According to r²SCAN, bcc Mo Σ3 (112)[1-10] symmetric tilt grain boundary containing Mg solute (on a Mo site at a distance of 1.4 Å from the grain boundary plane, 1 solute atom per 0.73 nm² of boundary) (remark: this method missed its lab check) has a segregation energy from a substitutional site in bulk Mo (negative if bound) of -0.02 eV.